amorphous In-Ga-Zn oxide (In:Ga:Zn = 1:1:2), O atom (bonded to 1 In and 2 Ga; to 1 In, 1 Ga and 1 Zn without the defect; 3.60 Å from the defect) at an O vacancy (charge +2; the missing O was bonded to 2 Ga and 1 Zn; nearest metals Ga at 1.7 Å, Zn at 1.9 Å, Ga at 1.9 Å, Zn at 3.3 Å and In at 3.3 Å)
functional: LAK on r²SCAN geometries
remark: such values missed their lab check; a learned potential made the glass; the structure isn't a minimum in HSE06; includes a lasting rearrangement of the glass
quadrupole coupling C_Q of ¹⁷O: 3.26 MHz

amorphous InGaZnO4 quenched at 3 K/ps, O atom (bonded to 1 In and 3 Zn at 1.90 to 2.32 Å), defect-free, quenched sample 3
functional: DFT (r2SCAN)
remark: such values missed their lab check; a learned potential made the glass
quadrupole coupling C_Q of ¹⁷O: -1.42 MHz
field-gradient asymmetry η: 0.26

amorphous InZnO_x (In/Zn = 1/3), O atom (bonded to 2 In and 2 Zn at 1.94 to 2.40 Å), defect-free, quenched sample 2
functional: HSE06 on r²SCAN geometries
remark: such values missed their lab check; a learned potential made the glass; the sign means little, as η is near 1
quadrupole coupling C_Q of ¹⁷O: -1.41 MHz

amorphous oxide with a metal composition of In:Ga:Zn = 4:2:3, O atom (bonded to 2 In and 2 Zn at 1.91 to 2.26 Å), defect-free, quenched sample 5
functional: DFT (r2SCAN)
remark: such values missed their lab check; a learned potential made the glass
quadrupole coupling C_Q of ¹⁷O: 1.93 MHz
field-gradient asymmetry η: 0.74

amorphous In-Ga-Zn oxide (In:Ga:Zn = 2:1:1), O atom (bonded to 3 In at 2.00 to 2.07 Å), defect-free, quenched sample 1
functional: r²SCAN with semicore states
remark: such values missed their lab check; a learned potential made the glass
quadrupole coupling C_Q of ¹⁷O: 5.08 MHz

amorphous In-Zn oxide (In:Zn = 1:1), O atom (bonded to 1 In and 3 Zn at 1.97 to 2.11 Å), defect-free, quenched sample 2
functional: r²SCAN with semicore states
remark: such values missed their lab check; a learned potential made the glass
quadrupole coupling C_Q of ¹⁷O: -4.26 MHz